Computed values

1. CsLaPbF6 [P3], neutral La interstitial, 27-atom cell: DSH (remark: doubtful) calculated gap between filled and empty levels 0.000 eV, net spin moment of the cell 0.000 μB, largest spin moment on one atom 0.000 μB
2. TaFe4In [F-43m], neutral In-on-Ta antisite, 24-atom cell: MS-B86bl density of states within about 0.4 eV of the Fermi level 0.634 states/eV per atom, spin polarisation near the Fermi level -8.75 %, net spin moment of the cell 30.64 μB, largest spin moment on one atom 2.079 μB
3. tetragonal ScGe₂TaO₈ [I4̄m2], Hᵢ⁰, 24-atom cell, chemical potentials of the pure elements: HSE (remark: doubtful: it includes the strain energy of another functional's geometry) formation energy 1.8 eV
4. tetragonal Fe₂Pt₃Ni₃ [I4₁22], Vac_Fe⁰, 32-atom cell, chemical potentials of the pure elements: PET-OMat-S (machine-learned potential) formation energy 1.4 eV
5. hexagonal lead sulfide (PbS) [P6₃/mmc], (112̄0) facet, 6.1 Å thick: r²SCAN calculated band gap 0.0 eV [lab value: bulk PbS (phase not stated): band gap = 0.4 eV (195 K)]
6. BaRh2In5, (010) film, about 8 Å thick (on the ordered crystal's own axes), with Mg for the outermost In: HSE (remark: doubtful) density of states within about 0.2 eV of the Fermi level 0.496 states/eV per atom
7. AlB2-type HfB2 [P6/mmm], Br substituting for B, 1 in 16: GGA-PBEsol density of states within about 0.4 eV of the Fermi level 0.273 states/eV per atom
8. tetragonal Fe₃CoNi(110) surface [P4mm], 6.9 Å thick: GGA-PBEsol surface energy 2.8 J/m2